Calculated properties

crystal & symmetry & case & theory & remark & result \\
\hline
trigonal Bi₃Ho₈O₈Te & P3̄m1 & - & r2SCAN & - & ρ 9.65 g cm⁻³; E_hull (compound itself excluded from the hull) 113 meV per atom; DOS at the Fermi level 0.18 per eV per atom \\
orthorhombic TaSrS₃ & Pnma & start: r²SCAN & G0W0 from r²SCAN & - & G0W0 quasiparticle lifetime of electrons 2 eV above the Fermi level 1.6 fs; hot-electron inelastic mean free path at 2 eV calculated with G0W0 0.2 nm; G0W0 quasiparticle lifetime of holes 2 eV below the Fermi level 6.0 fs; hole λ_inel (2 eV, G₀W₀) 1.5 nm; hot-electron inelastic mean free path at 5 eV calculated with G0W0 0.6 nm \\
rhombohedral Nb₃ScO₆ & R3̄c & - & r²SCANh & without LO-TO splitting & highest Γ-point phonon frequency 725 cm⁻¹ \\
orthorhombic BeSiS₃ & C222₁ & - & r2SCAN & - & volume per atom 18.2 Å³/atom \\
trigonal Mn₃VTa₂(101̄0) surface & P3̄m1 & spin polarisation off & r2SCAN & - & surface energy γ 3.55 J m-2 \\
cubic Ru₂NbTi & Fm3̄m & - & r2SCAN & - & calculated band gap 0.00 eV \\
orthorhombic Ac₃C₄(100) surface & Cmmm & - & r2SCAN & - & work function 2.82 eV \\
triclinic AgCu₇P₁₆ & P1 & temperature: 300 & Boltzmann equation in PET-MAD, on a structure that the potential relaxed and DFT didn't & - & mean phonon thermal conductivity κ_ph at 300 K from the Peierls-Boltzmann equation with a learned interatomic potential 0.58 W/(m K); largest eigenvalue of the κ_l tensor at 300 K (MLIP + BTE) 0.76 W/(m K); lattice thermal conductivity along the least conductive direction at 300 K (BTE, machine-learned potential) 0.44 W/(m K); highest-to-lowest directional ratio of lattice thermal conductivity κ_l at 300 K obtained by solving the BTE with a machine learning potential (MLP) 1.72; mean lattice contribution to the thermal conductivity at 300 K with all elements monoisotopic (Boltzmann equation, machine-learnt potential) 0.59 W/(m K); mode-averaged relative phonon linewidth ⟨Γ/ω⟩ (MLFF + BTE, 300 K) 6.10 % \\